[hybrid DFT (HSE06)] Ca2CoGe2O7 (P-421m): largest atomic moment = 2.50 μB, magnetisation = 0.00 T, lead of parallel spins over the best other order = -2 meV per magnetic atom